First-principles data

We ran r²SCAN+rVV10 on CoAl(110) on TiO2-ended SrTiO3(001) (cubic perovskite structure) (remark: this method failed a lab check: a work of adhesion's change between two substrates) and found that its interface separation energy is 1.50 J m⁻², its metal–substrate work of adhesion Wa (not exceeding 2σ_metal) is 1.50 J m⁻² and its Young–Dupré contact angle is 116 degrees.
We ran r²SCAN+rVV10 on I-42d AgGaTe2(101) on P21/m V2O5(001) and found that its work of separation per unit area is 0.31 J m⁻², its closest atomic contact across the interface is 1.94 Å and its dipole potential step across the interface is -1.97 eV.